Simulation summary

When aqueous [Fe(C4H5NO4)(H2O)3]⁺ (octahedral, sextet, ligand bound by 1 amine N and 2 carboxyl O; ligand, in any protonation state: iminodiacetate) is calculated with B3LYP-D4/C-PCM with 12 explicit outer waters, the no. of H-bonds donated to outer H₂O is 7 and the number of hydrogen bonds accepted from outer-sphere water molecules is 4.